First-principles data

crystal & system & functional & remark & result \\
\hline
β-Si3N4(0001) with a mixed termination of 6.0 NH2 nm⁻² and 6.0 NH nm⁻² & etch step (*N)2(*NH)SiCl + HF(g) + H2O(g) → (*N)2SiClF···*NH2 + H2O(g) (HF adding across the Si-N back bond (to *NH), with H2O as the proton's relay), 1.50 nm² surface cell & transition-state theory on rev-vdW-DF2//r²SCAN+rVV10 & r2SCAN+rVV10 missed its lab check on barriers & log10 of the rate constant in s⁻¹ for passage from the adsorbed state through the TS at 25 °C -13.1; log10 of the rate constant in s⁻¹ for passage from the adsorbed state through the TS at 250 °C -2.2; log10 of the rate constant in s⁻¹ for passage from the adsorbed state through the TS at 600 °C 3.7 \\
(101)-oriented alpha-cristobalite SiO2 with a silanol number of 4.9 OH/nm2 (all single silanols) & reaction O-H* + SiHMe(OEt)2 → O-SiHMe(OEt)* + EtOH (first ligand exchange), 1.63 nm² supercell & transition-state theory on HSE06-D3(BJ)//r²SCAN+rVV10 & r2SCAN+rVV10 missed its lab check on barriers & lg(k/s⁻¹) for passage over the barrier from the adsorbed state at 100 °C -2.4; lg(k/s⁻¹) for passage over the barrier from the adsorbed state at 200 °C 0.8; lg(k/s⁻¹) for passage over the barrier from the adsorbed state at 300 °C 2.9; lg(k/s⁻¹) for passage over the barrier from the adsorbed state at 400 °C 4.4 \\
H-covered 3C-SiC(001) 2×1 surface & reaction H* + H* → H2(g) (recombinative desorption) at the two atoms of one dimer (Si-H and Si-H), 1.52 nm² surface cell & transition-state theory on HSE06-D3(BJ)//r²SCAN+rVV10 & r2SCAN+rVV10 missed its lab check on barriers; a higher saddle may lie on the way; other bonds change too & lg(k/s⁻¹) at 1100 °C 0.9; lg(k/s⁻¹) at 1350 °C 2.9; lg(k/s⁻¹) at 1600 °C 4.4 \\
Al(111) clean surface & reaction TiCl4 → TiCl3* + Cl* (dissociative adsorption), 1.10 nm² surface cell & transition-state theory on r²SCAN+rVV10 & this method missed its lab check on barriers; a structure isn't fully relaxed & common logarithm of the rate constant in s⁻¹ for the adsorbed reactant to cross the barrier at 100 °C 9.6; common logarithm of the rate constant in s⁻¹ for the adsorbed reactant to cross the barrier at 200 °C 10.3; common logarithm of the rate constant in s⁻¹ for the adsorbed reactant to cross the barrier at 300 °C 10.7; common logarithm of the rate constant in s⁻¹ for the adsorbed reactant to cross the barrier at 400 °C 11.0 \\
bare InP(110) & reaction ZnEt2 → ZnEt* + Et* (dissociative adsorption), 1.47 nm² cell & transition-state theory on HSE06-D3(BJ)//r²SCAN+rVV10 & r2SCAN+rVV10 missed its lab check on barriers & common logarithm of the rate constant in s⁻¹ for the adsorbed reactant to cross the barrier at 100 °C 8.5; common logarithm of the rate constant in s⁻¹ for the adsorbed reactant to cross the barrier at 200 °C 9.3; common logarithm of the rate constant in s⁻¹ for the adsorbed reactant to cross the barrier at 300 °C 9.8; common logarithm of the rate constant in s⁻¹ for the adsorbed reactant to cross the barrier at 400 °C 10.1 \\
hydroxylated hexagonal La2O3(0001), with 10.0 OH per nm² & reaction O-H* + La(iPrCp)3 → O-La(iPrCp)2* + iPrCpH (first ligand exchange), 1.20 nm² cell & transition-state theory on r²SCAN+rVV10 & this method missed its lab check on barriers; a higher saddle may lie on the way; crowded by its periodic images; the products lie above the transition state & common logarithm of the rate constant in s⁻¹ for the adsorbed reactant to cross the barrier at 100 °C 4.1; common logarithm of the rate constant in s⁻¹ for the adsorbed reactant to cross the barrier at 200 °C 5.9; common logarithm of the rate constant in s⁻¹ for the adsorbed reactant to cross the barrier at 300 °C 7.1; common logarithm of the rate constant in s⁻¹ for the adsorbed reactant to cross the barrier at 400 °C 7.9 \\
bare wz-ZnO(10-10) surface & reaction N2H4 → NHNH2* + H* (dissociative adsorption), 1.34 nm² surface cell & transition-state theory on r²SCAN+rVV10 & this method missed its lab check on barriers; a lower path may exist & common logarithm of the rate constant in s⁻¹ for the adsorbed reactant to cross the barrier at 100 °C 5.2; common logarithm of the rate constant in s⁻¹ for the adsorbed reactant to cross the barrier at 200 °C 6.9; common logarithm of the rate constant in s⁻¹ for the adsorbed reactant to cross the barrier at 300 °C 8.0; common logarithm of the rate constant in s⁻¹ for the adsorbed reactant to cross the barrier at 400 °C 8.8 \\
fluorinated rutile SnO2(110) with 4.7 terminal and 4.7 bridging F per nm² & etch step *SnF2 + *O + HF(g) + HF(g) → *SnF2-F + *O-H + HF(g) (HF splitting its H-F bond over SnF2 and O, with a second HF as the proton's relay), Sn site with starting neighbours O 2.02, O 2.02, O 2.03, O 2.03, F 2.08, F 2.08 Å, cell area 1.29 nm² & transition-state theory on r²SCAN+rVV10 & not checked against measurements; sensitive to the slab's thickness; the products lie above the transition state & log10 of the rate constant in s⁻¹ for passage from the adsorbed state through the TS at 25 °C -6.6; log10 of the rate constant in s⁻¹ for passage from the adsorbed state through the TS at 250 °C 1.1; log10 of the rate constant in s⁻¹ for passage from the adsorbed state through the TS at 600 °C 5.1 \\